Calculated properties

With r2SCAN, we obtain for In₄NaF₁₂ [No. 139] a formation enthalpy of -2.73 eV per atom.
With r2SCAN, we obtain for MnLaGe₂ [No. 63] a formation enthalpy of -0.68 eV per atom.
With r2SCAN, we obtain for Sn₂PtIrMg₄ [No. 187] a formation enthalpy of -0.54 eV per atom.
Calculations on Zn₆Au₅La₃ [No. 71] with r2SCAN yield a formation enthalpy of -0.62 eV per atom.
With r2SCAN+rVV10, we obtain for C₁₄H₁₈F₄I₂N₂S₂ [No. 2] a formation enthalpy of -0.24 eV per atom.
Calculations on AgCaGe [No. 62] with r2SCAN yield a formation enthalpy of -0.53 eV per atom.
Calculations on PdSrSi [No. 14] with r2SCAN yield a formation enthalpy of -0.78 eV per atom.
With r2SCAN, we obtain for SnNi₅Pr [No. 194] a formation enthalpy of -0.28 eV per atom.
With r2SCAN, we obtain for MnGaSn [I4/mmm] a formation enthalpy of -0.08 eV per atom.
Calculations on PdRuZr₆ [No. 139] with r2SCAN yield a formation enthalpy of -0.32 eV per atom.
Calculations on Cd₃GeSe₂F₆ [No. 12] with r2SCAN yield a formation enthalpy of -1.96 eV per atom.
Calculations on barium trimolybdate [No. 14] with r2SCAN yield a formation enthalpy of -2.36 eV per atom.
In experiments on NpLi2O4 (phase not stated), the formation enthalpy is -1828.2 kJ/mol (298.15 K). Calculations on NpLi₂O₄ [No. 62] with r2SCAN+U yield a formation enthalpy of -2.73 eV per atom.
With r2SCAN, we obtain for In₉Zn₂Sr₃ [No. 71] a formation enthalpy of -0.39 eV per atom.
With r2SCAN, we obtain for GaZn₅Ir₆ [No. 71] a formation enthalpy of -0.26 eV per atom.
Calculations on CrB6H16 [P-1] with r2SCAN+rVV10 yield a formation enthalpy of -0.05 eV per atom.
Calculations on TiCs₂IBr₅ [No. 107] with r2SCAN+rVV10 yield a formation enthalpy of -1.69 eV per atom.
Calculations on MoCuF₆ [No. 139] with r2SCAN+U yield a formation enthalpy of -2.36 eV per atom.
With r2SCAN, we obtain for BaCuCmO₂(BO₃) [No. 100] a formation enthalpy of -2.66 eV per atom.
Calculations on Ni₃Se₈ [No. 148] with r2SCAN yield a formation enthalpy of -0.23 eV per atom.
With r2SCAN+rVV10, we obtain for BiSn₂Ga₂ [No. 127] a formation enthalpy of 0.16 eV per atom.
With r2SCAN, we obtain for Mg9Si5 [P63/m] a formation enthalpy of -0.13 eV per atom.
Calculations on TaAg₂CsTe₄ [No. 40] with r2SCAN+rVV10 yield a formation enthalpy of -0.52 eV per atom.
Calculations on AgPd₃Ba₄ [No. 25] with r2SCAN yield a formation enthalpy of -0.50 eV per atom.